Computed values

standard-density a-SiO2 network prepared by the bond-switch technique, one triplet O2 molecule, at one cell's bottleneck, in a ring of 7 Si and 7 O atoms, centred 2.36 Å from the nearest atom of the undisturbed glass, closest contact O to O 2.48 Å, at the transition state by r2SCAN+rVV10 (remark: the glass is a bond-switching model; the search can miss sites where the gas takes an electron or reacts) → net Bader charge on the molecule -0.05 e, proportion of the isolated molecule's spin that remains localised on it 0.98, molecular bond distance d_mol 1.227 Å, greatest distance moved by any atom of the glass 0.40 Å, E_strain (glass) 0.34 eV
fluorosilicate glass (SiOF) with 7 atomic percent fluorine (model composition Si36F8O68), one triplet O2 molecule, at one cell's bottleneck, in a ring of 7 Si and 7 O atoms, centred 2.06 Å from the nearest atom of the undisturbed glass, closest contact O to O 2.57 Å, at the transition state by r2SCAN+rVV10 (remark: the glass is a bond-switching model; the search can miss sites where the gas takes an electron or reacts) → net Bader charge on the molecule -0.03 e, proportion of the isolated molecule's spin that remains localised on it 0.98, molecular bond distance d_mol 1.226 Å, greatest distance moved by any atom of the glass 0.55 Å, E_strain (glass) 0.24 eV
a-SiOCN containing 11 at.% H (Si40O40N18C10H14 cell), one N2 molecule, at one cell's bottleneck, in a ring of 11 Si, 2 C, 2 N and 7 O atoms, centred 2.24 Å from the nearest atom of the undisturbed glass, closest contact N to H 2.41 Å, at the transition state by r2SCAN+rVV10 (remark: the glass is a bond-switching model; for the intact gas, which may also react with the glass) → net Bader charge on the molecule -0.02 e, molecular bond distance d_mol 1.113 Å, greatest distance moved by any atom of the glass 0.16 Å, E_strain (glass) 0.07 eV
Si30C10O55H30 supercell representing OSG (SiCOH) with 1 terminal methyl per 3 Si, one Cl2 molecule, at one cell's bottleneck, centred 1.67 Å from the nearest atom of the undisturbed glass, closest contact Cl to H 2.56 Å, at the transition state by r2SCAN+rVV10 (remark: the glass is a bond-switching model; the top is approximate, as no saddle converged) → net Bader charge on the molecule -0.01 e, molecular bond distance d_mol 1.983 Å, greatest distance moved by any atom of the glass 0.99 Å, E_strain (glass) 0.16 eV
a-SiCN:H with 39 at.% H (modeled as Si36N22C28H54), one H2O molecule, at one cell's bottleneck, centred 1.94 Å from the nearest atom of the undisturbed glass, closest contact H to H 1.90 Å, at the transition state by r2SCAN+rVV10 (remark: the glass is a bond-switching model; for the intact gas, which may also react with the glass) → net Bader charge on the molecule -0.03 e, longest molecular bond length 0.969 Å, greatest distance moved by any atom of the glass 0.53 Å, E_strain (glass) 0.15 eV
P-doped silica glass (PSG, atomic P/Si = 1/8, Si32P4O74 supercell), one Cl2 molecule, at one cell's bottleneck, in a ring of 9 Si, 1 P and 10 O atoms, centred 1.9 Å from the nearest atom of the undisturbed glass, closest contact Cl to O 2.76 Å, at the transition state by r2SCAN+rVV10 (remark: the glass is a bond-switching model) → net Bader charge on the molecule 0.00 e, molecular bond distance d_mol 1.983 Å, greatest distance moved by any atom of the glass 0.77 Å, E_strain (glass) 0.88 eV
a-Zr2Al2O7, one H2O molecule, at one cell's lowest site, centred 1.09 Å from the nearest atom of the undisturbed glass, closest contact H to O 1.35 Å, at rest by r2SCAN+rVV10 (remark: a learned potential made the glass; bonds of the glass change; for the intact gas, which may also react with the glass) → net Bader charge on the molecule -0.01 e, longest molecular bond length 1.044 Å, greatest distance moved by any atom of the glass 1.76 Å, E_strain (glass) 1.83 eV, host distortion energy retained after the gas is removed 1.04 eV
amorphous Si4O5N2, one CO molecule, at one cell's lowest site, centred 3.12 Å from the nearest atom of the undisturbed glass, closest contact O to O 2.99 Å, at rest by r2SCAN+rVV10 (remark: a learned potential made the glass; for the intact gas, which may also react with the glass) → net Bader charge on the molecule -0.01 e, molecular bond distance d_mol 1.136 Å, greatest distance moved by any atom of the glass 0.04 Å, E_strain (glass) 0.01 eV
BPSG with an atomic ratio B:P:Si = 3:2:14 (modeled as Si28B6P4O75), one NH3 molecule, at one cell's bottleneck, in a ring of 8 Si, 1 B, 2 P and 11 O atoms, centred 2.25 Å from the nearest atom of the undisturbed glass, closest contact H to O 2.10 Å, at the transition state by r2SCAN+rVV10 (remark: the glass is a bond-switching model; the barrier is only a lower bound for its path; a lower path may be missing) → net Bader charge on the molecule 0.02 e, longest molecular bond length 1.017 Å, greatest distance moved by any atom of the glass 0.57 Å, E_strain (glass) 0.18 eV
organosilicate glass (SiCOH) with 25% of its bridges as Si-CH2-Si (Si32C16O48H32 model), one triplet O2 molecule, at one cell's lowest site, centred 2.33 Å from the nearest atom of the undisturbed glass, closest contact O to H 2.52 Å, at rest by r2SCAN+rVV10 (remark: the glass is a bond-switching model; the search can miss sites where the gas takes an electron or reacts) → net Bader charge on the molecule -0.03 e, proportion of the isolated molecule's spin that remains localised on it 0.99, molecular bond distance d_mol 1.224 Å, greatest distance moved by any atom of the glass 0.21 Å, E_strain (glass) 0.02 eV
p-OSG (SiCOH) with 2 CH3 per 3 Si (cell composition Si27C18O45H54), one H2O molecule, at one cell's bottleneck, centred 2.4 Å from the nearest atom of the undisturbed glass, closest contact H to H 2.32 Å, at the transition state by r2SCAN+rVV10 (remark: the glass is a bond-switching model; one of the path's saddles is unconfirmed, so the barrier may be too low; a lower path may be missing) → net Bader charge on the molecule 0.00 e, longest molecular bond length 0.966 Å, greatest distance moved by any atom of the glass 0.53 Å, E_strain (glass) 0.03 eV
amorphous Si36O75H6 cell representing SiO2 with one OH per six silicon atoms, one N2 molecule, at one cell's lowest site, centred 3.08 Å from the nearest atom of the undisturbed glass, closest contact N to H 2.91 Å, at rest by r2SCAN+rVV10 (remark: the glass is a bond-switching model) → net Bader charge on the molecule -0.01 e, molecular bond distance d_mol 1.113 Å, greatest distance moved by any atom of the glass 0.07 Å, E_strain (glass) 0.01 eV
a-SiBCN containing 8 at.% H (Si28B24N54C8H10 cell), one triplet O2 molecule, at one cell's bottleneck, centred 0.59 Å from the nearest atom of the undisturbed glass, closest contact O to Si 1.92 Å, at the transition state by r2SCAN+rVV10 (remark: the glass is a bond-switching model; bonds of the glass change; the search can miss sites where the gas takes an electron or reacts; for the intact gas, which may also react with the glass; the gas reacts beyond the saddle; counted from a lower form of the glass; the gas is partly an ion, which semilocal DFT favours; some of the gas's spin passes to the glass; another electronic state may be lower) → net Bader charge on the molecule -1.14 e, proportion of the isolated molecule's spin that remains localised on it 0.35, molecular bond distance d_mol 1.397 Å, greatest distance moved by any atom of the glass 3.03 Å, E_strain (glass) 3.86 eV
a-Si:H with 10 at.% H (H12Si108 model), one HCl molecule, at one cell's lowest site, centred 2.52 Å from the nearest atom of the undisturbed glass, closest contact Cl to H 2.56 Å, at rest by r2SCAN+rVV10 (remark: a learned potential made the glass; for the intact gas, which may also react with the glass) → net Bader charge on the molecule -0.06 e, molecular bond distance d_mol 1.297 Å, greatest distance moved by any atom of the glass 0.09 Å, E_strain (glass) 0.02 eV
amorphous Al2O3, one N2 molecule, at one cell's lowest site, centred 2.35 Å from the nearest atom of the undisturbed glass, closest contact N to Al 2.20 Å, at rest by r2SCAN+rVV10 (remark: a learned potential made the glass; for the intact gas, which may also react with the glass) → net Bader charge on the molecule -0.16 e, molecular bond distance d_mol 1.112 Å, greatest distance moved by any atom of the glass 0.36 Å, E_strain (glass) 0.48 eV
amorphous BN with sp² bonding, one HF molecule, at one cell's lowest site, centred 2.47 Å from the nearest atom of the undisturbed glass, closest contact H to N 1.52 Å, at rest by r2SCAN+rVV10 (remark: the glass is a bond-switching model; for the intact gas, which may also react with the glass) → net Bader charge on the molecule -0.10 e, molecular bond distance d_mol 0.998 Å, greatest distance moved by any atom of the glass 0.07 Å, E_strain (glass) 0.10 eV